Simulation summary

Crystal & Space group & Functional & Cell volume per atom [A^3/atom] \\
\hline
Li4O12V3Zn3 & F222, no. 22 & PBE+U & 10.4 \\